Simulation summary

At the ωB97M(2)//PBE0-D3(BJ) level, the gas-phase reaction [Sn(OEt)2]2 → 2 Sn(OEt)2 (remark: not checked against measurements) shows a dissociation enthalpy at 298 K of 170.8 kJ/mol.
According to r²SCAN+rVV10//PBE0-D3(BJ), the gas-phase reaction Mo2O2F8 → 2 MoOF4 (remark: not checked against measurements) has a dissociation enthalpy at 298 K of 59.6 kJ/mol.
At the r²SCAN-D4//PBE0-D3(BJ) level, the gas-phase reaction [GaMe3]2 → 2 GaMe3 shows a dissociation enthalpy at 298 K of 33.3 kJ/mol.
At the CCSD(T)//PBE0-D3(BJ) level, the gas-phase reaction [TiCl4]2 → 2 TiCl4 (remark: not checked against measurements; the dimer is a loose pair) shows a dissociation enthalpy at 298 K of 11.6 kJ/mol.
At the ωB97M(2)//PBE0-D3(BJ) level, the gas-phase reaction [AlEtCl2]2 → 2 AlEtCl2 shows a dissociation enthalpy at 298 K of 129.8 kJ/mol.
At the CCSD(T)//PBE0-D3(BJ) level, the gas-phase reaction W2Cl10 → 2 WCl5 (remark: not checked against measurements; spin-orbit coupling is treated only roughly; a ground state's spin is unsure) shows a dissociation enthalpy at 298 K of 77.1 kJ/mol.
At the ωB97M-V//PBE0-D3(BJ) level, the gas-phase reaction [Al(SiMe3)3]2 → 2 Al(SiMe3)3 (remark: not checked against measurements) shows a dissociation enthalpy at 298 K of 134.4 kJ/mol, a Gibbs energy of reaction at 298 K and 1 bar of 42 kJ/mol, a Gibbs energy of reaction at 500 K and 1 bar of -18 kJ/mol and a Gibbs energy of reaction at 700 K and 1 bar of -75 kJ/mol.
According to PBE0-D3(BJ), the gas-phase reaction [V(vinyl)4]2 → 2 V(vinyl)4 (remark: not checked against measurements; a ground state's spin is unsure; a species has a lower, rearranged form) has a dissociation enthalpy at 298 K of 38.9 kJ/mol and a reaction entropy at 298 K and 1 bar of 258 J/(mol K).
According to PBE0-D3(BJ), the gas-phase reaction [CaI2]2 → 2 CaI2 (remark: not checked against measurements) has a dissociation enthalpy at 298 K of 197.5 kJ/mol and a reaction entropy at 298 K and 1 bar of 159 J/(mol K).
According to RPBE//PBE0-D3(BJ), the gas-phase reaction Mo2O4Cl4 → 2 MoO2Cl2 (remark: not checked against measurements) has a dissociation enthalpy at 298 K of -19.4 kJ/mol.
At the r²SCAN-D4//PBE0-D3(BJ) level, the gas-phase reaction [CuMe]2 → 2 CuMe (remark: not checked against measurements) shows a dissociation enthalpy at 298 K of 126.5 kJ/mol.
According to ωB97M(2)//PBE0-D3(BJ), the gas-phase reaction [WF5]2 → 2 WF5 (remark: not checked against measurements; a ground state's spin is unsure) has a dissociation enthalpy at 298 K of 155.9 kJ/mol.
According to r²SCAN-D4//PBE0-D3(BJ), the gas-phase reaction [Ga(OMe)]2 → 2 Ga(OMe) (remark: not checked against measurements) has a dissociation enthalpy at 298 K of 126.2 kJ/mol.
According to ωB97M-V//PBE0-D3(BJ), the gas-phase reaction [BCl2(SMe)]2 → 2 BCl2(SMe) (remark: not checked against measurements) has a dissociation enthalpy at 298 K of 36.1 kJ/mol, a Gibbs energy of reaction at 298 K and 1 bar of -26 kJ/mol, a Gibbs energy of reaction at 500 K and 1 bar of -68 kJ/mol and a Gibbs energy of reaction at 700 K and 1 bar of -109 kJ/mol.
According to ωB97M-V//PBE0-D3(BJ), the gas-phase reaction [InH2(OiPr)]2 → 2 InH2(OiPr) (remark: not checked against measurements) has a dissociation enthalpy at 298 K of 217.1 kJ/mol, a Gibbs energy of reaction at 298 K and 1 bar of 154 kJ/mol, a Gibbs energy of reaction at 500 K and 1 bar of 109 kJ/mol and a Gibbs energy of reaction at 700 K and 1 bar of 64 kJ/mol.
At the PBE0-D3(BJ) level, the gas-phase reaction [Sc(OiPr)3]2 → 2 Sc(OiPr)3 (remark: not checked against measurements) shows a dissociation enthalpy at 298 K of 280.3 kJ/mol and a reaction entropy at 298 K and 1 bar of 261 J/(mol K).
At the ωB97M-V//PBE0-D3(BJ) level, the gas-phase reaction [Ga(OMe)3]2 → 2 Ga(OMe)3 (remark: not checked against measurements) shows a dissociation enthalpy at 298 K of 206.2 kJ/mol, a Gibbs energy of reaction at 298 K and 1 bar of 146 kJ/mol, a Gibbs energy of reaction at 500 K and 1 bar of 105 kJ/mol and a Gibbs energy of reaction at 700 K and 1 bar of 65 kJ/mol.
At the r²SCAN-D4//PBE0-D3(BJ) level, the gas-phase reaction [GaI]2 → 2 GaI shows a dissociation enthalpy at 298 K of 68.9 kJ/mol.
According to ωB97M-V//PBE0-D3(BJ), the gas-phase reaction [BMe2(NMe2)]2 → 2 BMe2(NMe2) (remark: not checked against measurements) has a dissociation enthalpy at 298 K of 49.4 kJ/mol, a Gibbs energy of reaction at 298 K and 1 bar of -30 kJ/mol, a Gibbs energy of reaction at 500 K and 1 bar of -81 kJ/mol and a Gibbs energy of reaction at 700 K and 1 bar of -130 kJ/mol.
At the ωB97M(2)//PBE0-D3(BJ) level, the gas-phase reaction [InH2(SMe)]2 → 2 InH2(SMe) (remark: not checked against measurements) shows a dissociation enthalpy at 298 K of 163.6 kJ/mol.
According to ωB97M-V//PBE0-D3(BJ), the gas-phase reaction [GaCl2(NEtMe)]2 → 2 GaCl2(NEtMe) (remark: not checked against measurements) has a dissociation enthalpy at 298 K of 244.0 kJ/mol, a Gibbs energy of reaction at 298 K and 1 bar of 172 kJ/mol, a Gibbs energy of reaction at 500 K and 1 bar of 124 kJ/mol and a Gibbs energy of reaction at 700 K and 1 bar of 77 kJ/mol.
According to ωB97M-V//PBE0-D3(BJ), the gas-phase reaction [Ti(NH2)4]2 → 2 Ti(NH2)4 (remark: not checked against measurements; unsure, as CCSD(T) disagrees) has a dissociation enthalpy at 298 K of 98.6 kJ/mol, a Gibbs energy of reaction at 298 K and 1 bar of 30 kJ/mol, a Gibbs energy of reaction at 500 K and 1 bar of -17 kJ/mol and a Gibbs energy of reaction at 700 K and 1 bar of -64 kJ/mol.
According to r²SCAN-D4//PBE0-D3(BJ), the gas-phase reaction [In(NEtMe)3]2 → 2 In(NEtMe)3 (remark: not checked against measurements) has a dissociation enthalpy at 298 K of 183.0 kJ/mol.
According to PBE0-D3(BJ), the gas-phase reaction [Sc(SMe)3]2 → 2 Sc(SMe)3 (remark: not checked against measurements) has a dissociation enthalpy at 298 K of 285.5 kJ/mol and a reaction entropy at 298 K and 1 bar of 250 J/(mol K).